Simulation summary

Crystal & Case & Functional & Remark & Hydrogen/deuterium diffusion coefficient ratio, D_H/D_D, at 100 °C \\
\hline
interstitial hydrogen in amorphous indium gallium zinc oxide (In:Ga:Zn = 2:3:1) & N = 174 atoms, sample 1 & r²SCAN + transition-state theory & a learned potential made the glass; not checked against measurements & 1.7 \\